Task: estimate the r2SCAN + T-matrix result for an O_i center in aluminum nitride (AlN) (charge -2) (remark: not checked against measurements; the defect's scattering is probably a little low; a charged defect's resonance can depend on the cell's size).
Answer: lowest resonant phonon-scattering frequency (sharp or broad, from the scattering phase shifts) 4.9 THz

Q: What does HSE06 (partly with r2SCAN force constants) + T-matrix give for a H_C center in 3C-silicon carbide (charge +1, H relaxed off the site, like an interstitial beside a vacancy) (remark: not checked against measurements; the defect's scattering is probably a little low; a charged defect's resonance can depend on the cell's size; from a small supercell, whose images affect the defect strongly)?
A: The lowest resonant phonon-scattering frequency (sharp or broad, from the scattering phase shifts) is 4.7 THz.

Task: estimate the r2SCAN + T-matrix result for an O_P center in zinc-blende boron phosphide (charge +1) (remark: not checked against measurements).
Answer: lowest resonant phonon-scattering frequency (sharp or broad, from the scattering phase shifts) 11 THz

Q: What does r2SCAN + T-matrix give for an Al_Hf center in monoclinic hafnium oxide (P21/c) (charge -1) (remark: not checked against measurements; the defect's scattering is probably a little low; a charged defect's resonance can depend on the cell's size; the host's anharmonic force constants fit less well than usual)?
A: The lowest resonant phonon-scattering frequency (sharp or broad, from the scattering phase shifts) is 4.5 THz.

Task: estimate the PBEsol (partly with r2SCAN force constants) + T-matrix result for an Y_Ge center in rutile germanium dioxide (charge -1) (remark: not checked against measurements; the defect's scattering is probably a little low; a charged defect's resonance can depend on the cell's size; rough, as an atom is too loosely held to be harmonic).
Answer: lowest resonant phonon-scattering frequency (sharp or broad, from the scattering phase shifts) 0.76 THz

Task: estimate the HSE06 (partly with r2SCAN force constants) + T-matrix result for a Ga_Si center in β-silicon nitride (P63/m) (neutral, 1 unpaired electron) (remark: not checked against measurements; leaves out scattering by the defect's spin or reorientation; this method makes the pure crystal's conductivity far too high).
Answer: lowest resonant phonon-scattering frequency (sharp or broad, from the scattering phase shifts) 4.9 THz

Task: estimate the HSE06 (partly with r2SCAN force constants) + T-matrix result for Fe on B's site in BN (F-43m) (charge +1) (remark: not checked against measurements; the defect's scattering is probably a little low; a charged defect's resonance can depend on the cell's size; from a small supercell, whose images affect the defect strongly).
Answer: lowest resonant phonon-scattering frequency (sharp or broad, from the scattering phase shifts) 8.1 THz

Task: estimate the HSE06 (partly with r2SCAN force constants) + T-matrix result for a Si_i center in cubic boron arsenide (charge +2) (remark: not checked against measurements; from a small supercell, whose images affect the defect strongly).
Answer: lowest resonant phonon-scattering frequency (sharp or broad, from the scattering phase shifts) 5.2 THz